Sc3Al2N5 (R-3m), neutral Al vacancy, 40-atom cell
functional: PBE
remark: doubtful: the moment doesn't fit the electron count, so bands are partly filled on this k-mesh
total spin magnetic moment of the cell: 1.519 μ_B
maximum site-projected spin moment: 0.203 μ_B

CoCl2 (I-42d)
functional: PBE
maximum site-projected spin moment: 2.315 μ_B
expt.: CoCl2 (rhombohedral, R-3m): ordered moment 3 μB (for Co, neutron diffraction)

AlBN2 (R3m), (11-20) surface, 7.2 Å film
functional: PBE
E_surf: 1.23 J m-2

trigonal PtSeTe (P3m1, no. 156), (11-20) face, 9.8 Å film
functional: PBEsol
average DOS within approximately ±0.2 eV of the Fermi level: 0.290 states/eV per atom

hexagonal tantalum niobium carbide TaNbC2 (P-6m2, no. 187), neutral interstitial tantalum, 32-atom cell, from the pure elements
functional: PBE
remark: doubtful: it includes the strain energy of another functional's geometry
E_f: 5.67 eV

monoclinic Ge2BiSbTe5 (Cm, no. 8), (010) face, 9.1 Å film
functional: MACE-MPA-0 (machine-learned potential)
remark: doubtful: the cell's symmetry or starting geometry may have kept it from a lower structure
E_surf: 0.14 J m-2

hexagonal Pt-Pb compound PtPb (P6_3/mmc, no. 194), (10-10) face, 11.2 Å film
functional: PBEsol
workfunction: 4.12 eV

trigonal BeCl2 (beryllium chloride) (P-3m1, no. 164), 2D sheet, 1 layer
functional: optB88-vdW
EA: 1.92 eV